Simulation summary

According to GGA-PBEsol, zinc-blende SiGe (space group F-43m) has a ΔE (vs. I$\bar{4}$m2 phase) of -209.5 meV/atom.

At the PET-OMAD-S (machine-learned potential) level, GeSb2Se4 (space group R-3m) (remark: doubtful: it includes the strain energy of another functional's geometry) shows a ΔE (vs. I$\bar{4}$m2 phase) of 97.75 meV/atom.

According to optB88-vdW, SiSn (space group #186) has a ΔE (vs. I$\bar{4}$m2 phase) of -215.2 meV/atom.

At the r²SCAN level, alpha-cristobalite GeO$_2$ (space group #92) (remark: doubtful: it includes the strain energy of another functional's geometry) shows a ΔE (vs. I$\bar{4}$m2 phase) of -13.58 meV/atom.

At the GGA-PBEsol level, PbSi (space group P63mc) (remark: doubtful: it includes the strain energy of another functional's geometry) shows a ΔE (vs. I$\bar{4}$m2 phase) of -30.38 meV/atom.

According to PBE+U, lithium nickel copper oxide (Li$_2$NiCuO$_4$) (space group #74) (remark: doubtful: it includes the strain energy of another functional's geometry) has a ΔE (vs. I$\bar{4}$m2 phase) of -100.5 meV/atom.

According to GFN1-xTB (tight binding), tin germanide (SnGe) (space group #194) (remark: doubtful: it relaxed to a cell whose proportions differ from the given one's by over 8%) has a ΔE (vs. I$\bar{4}$m2 phase) of -14.38 meV/atom.

At the GGA-PBE level, CdHgSeTe (space group #160) shows a ΔE (vs. I$\bar{4}$m2 phase) of 7.59 meV/atom.